First-principles data

[rev-vdW-DF2] reaction Rh(EtCp)(cod)* + O* → Rh(cyclo[CH2CH2CHCHCH2CHCHCH])(EtCp)* + OH* on Rh(211) precovered with 7.9 O per nm², 1.78 nm² cell, cod: 1,5-cyclooctadiene (remark: the layer rearranges into a higher form than its reference, and a lower one may exist): length of the breaking C-H bond in the transition state = 1.33 angstrom, r(H···O) of the newly forming bond in the transition structure = 1.28 angstrom, modulus of the imaginary harmonic frequency of the transition structure on a rigid slab = 1450 cm⁻¹, Q_ads^TS (Bader, net) = 0.06 e, zero-point vibrational energy correction to the forward reaction barrier = -0.17 eV
[rev-vdW-DF2] CH3CH2I(ads) → CH2CH2I(ads) + H(ads) on Mo(110) at an I precoverage of 5.3 nm⁻², slab area 1.12 × 10⁻¹⁴ cm² per cell (remark: the barrier may be too high, as the path starts above the reactants' lowest state; the saddle is mainly another motion than the bond's breaking; further bonds break past the saddle): length of the breaking C-H bond in the transition state = 1.17 angstrom, modulus of the imaginary harmonic frequency of the transition structure on a rigid slab = 66 cm⁻¹, Q_ads^TS (Bader, net) = -0.34 e, zero-point vibrational energy correction to the forward reaction barrier = -0.12 eV
[rev-vdW-DF2] reaction iPr-dad* → CH3CH(CH3)NCHCHNC(CH3)CH3* + H* on Ni/Si-terminated NiSi(010) (axes b < a < c), iPr-dad: 1,4-diisopropyl-1,4-diazabutadiene: length of the breaking C-H bond in the transition state = 1.68 angstrom, modulus of the imaginary harmonic frequency of the transition structure on a rigid slab = 551 cm⁻¹, Q_ads^TS (Bader, net) = -1.96 e, zero-point vibrational energy correction to the forward reaction barrier = -0.21 eV
[rev-vdW-DF2] the reaction CH3N(C)CH2C(CH3)O* → CH3N(C)CH2C(CH2)O* + H* on Ni(111): length of the breaking C-H bond in the transition state = 1.41 angstrom, modulus of the imaginary harmonic frequency of the transition structure on a rigid slab = 730 cm⁻¹, Q_ads^TS (Bader, net) = -0.66 e, zero-point vibrational energy correction to the forward reaction barrier = -0.15 eV
[rev-vdW-DF2] step CH3CH2OH* → CH3CHOH* + H* on DMPD-precovered Ru(0001) (1.3 DMPD/nm²), 1.59 nm² cell, dmpd: 2,4-dimethylpentadienyl: length of the breaking C-H bond in the transition state = 1.50 angstrom, modulus of the imaginary harmonic frequency of the transition structure on a rigid slab = 916 cm⁻¹, Q_ads^TS (Bader, net) = -0.18 e, zero-point vibrational energy correction to the forward reaction barrier = -0.16 eV
[rev-vdW-DF2] the reaction CH3NC(CH3)NCH2* → CH3NC(CH3)NCH* + H* on Al-terminated NiAl(100): length of the breaking C-H bond in the transition state = 1.64 angstrom, modulus of the imaginary harmonic frequency of the transition structure on a rigid slab = 697 cm⁻¹, Q_ads^TS (Bader, net) = -3.04 e, zero-point vibrational energy correction to the forward reaction barrier = -0.21 eV
[rev-vdW-DF2] the reaction cyclo[CCCH2CH2CCCH2CH2]* + O* → cyclo[CCCH2CH2CCCH2CH]* + OH* on Ir(100): length of the breaking C-H bond in the transition state = 1.49 angstrom, r(H···O) of the newly forming bond in the transition structure = 1.15 angstrom, modulus of the imaginary harmonic frequency of the transition structure on a rigid slab = 1186 cm⁻¹, Q_ads^TS (Bader, net) = -1.18 e, zero-point vibrational energy correction to the forward reaction barrier = -0.19 eV
[rev-vdW-DF2] reaction CH4* → CH3* + H* on Al-terminated γ-TiAl(110) precovered with 4.4 Al(CH3) per nm², slab area 1.37 × 10⁻¹⁴ cm² per cell: length of the breaking C-H bond in the transition state = 1.53 angstrom, modulus of the imaginary harmonic frequency of the transition structure on a rigid slab = 1221 cm⁻¹, Q_ads^TS (Bader, net) = -0.93 e, zero-point vibrational energy correction to the forward reaction barrier = -0.16 eV
[rev-vdW-DF2] the reaction CH3CCHCCH3* → CH3CCHCCH2* + H* on Al/Cu-terminated θ-CuAl2(101): length of the breaking C-H bond in the transition state = 1.69 angstrom, modulus of the imaginary harmonic frequency of the transition structure on a rigid slab = 983 cm⁻¹, Q_ads^TS (Bader, net) = -2.00 e, zero-point vibrational energy correction to the forward reaction barrier = -0.14 eV
[rev-vdW-DF2] HCN(ad) → CN(ad) + H(ad) on Al/Ir-terminated IrAl(110) precovered with 15.6 × 10¹⁴ Al atoms/cm², slab area 1.02 × 10⁻¹⁴ cm² per cell: length of the breaking C-H bond in the transition state = 1.74 angstrom, modulus of the imaginary harmonic frequency of the transition structure on a rigid slab = 1051 cm⁻¹, zero-point vibrational energy correction to the forward reaction barrier = -0.15 eV
[rev-vdW-DF2] dissociation of Ti(CH3)Cl3* into Ti(CH2)Cl3* and H* on the Si-terminated C54 TiSi2(111) surface precovered with 17.6 Ti atoms/nm², slab area 1.36 × 10⁻¹⁴ cm² per cell (remark: the program warned about an electronic state): length of the breaking C-H bond in the transition state = 1.42 angstrom, modulus of the imaginary harmonic frequency of the transition structure on a rigid slab = 917 cm⁻¹, Q_ads^TS (Bader, net) = -2.38 e, zero-point vibrational energy correction to the forward reaction barrier = -0.13 eV
[rev-vdW-DF2] surface step Ni(CH2CHCH2)2* → Ni(CH2CHCH2)(CH2CHCH)* + H* on the Ni termination of δ-Ni2Si(100) (cell axes b < a < c) covered beforehand with 2.9 CH2CHCH2 per nm², slab area 1.05 × 10⁻¹⁴ cm² per cell (remark: the layer rearranges into a higher form than its reference, and a lower one may exist): length of the breaking C-H bond in the transition state = 1.78 angstrom, modulus of the imaginary harmonic frequency of the transition structure on a rigid slab = 680 cm⁻¹, Q_ads^TS (Bader, net) = -0.42 e, zero-point vibrational energy correction to the forward reaction barrier = -0.15 eV
[rev-vdW-DF2] reaction Co(iPr-amd)2* → Co(CH3CH(CH3)NC(CH2)NCH(CH3)CH3)(iPr-amd)* + H* on Si-terminated CoSi2(111) precovered with 4.0 CH3 per nm², 1.49 nm² cell, iPr-amd: N,N'-diisopropylacetamidinate: length of the breaking C-H bond in the transition state = 1.74 angstrom, modulus of the imaginary harmonic frequency of the transition structure on a rigid slab = 905 cm⁻¹, Q_ads^TS (Bader, net) = -0.10 e, zero-point vibrational energy correction to the forward reaction barrier = -0.21 eV
[rev-vdW-DF2] CH2CC–H bond-breaking step CH3CC* → CH2CC* + H* on Al-terminated D023-ZrAl3(110): length of the breaking C-H bond in the transition state = 1.64 angstrom, modulus of the imaginary harmonic frequency of the transition structure on a rigid slab = 1132 cm⁻¹, Q_ads^TS (Bader, net) = -2.85 e, zero-point vibrational energy correction to the forward reaction barrier = -0.17 eV
[rev-vdW-DF2] cyclo[CCHCH2CH2CHCHCH2CH](ads) + O(ads) → cyclo[CCH2CH2CHCCHCH2CH](ads) + OH(ads) on Pt(111): length of the breaking C-H bond in the transition state = 1.39 angstrom, r(H···O) of the newly forming bond in the transition structure = 1.28 angstrom, modulus of the imaginary harmonic frequency of the transition structure on a rigid slab = 1560 cm⁻¹, Q_ads^TS (Bader, net) = -0.49 e, zero-point vibrational energy correction to the forward reaction barrier = -0.19 eV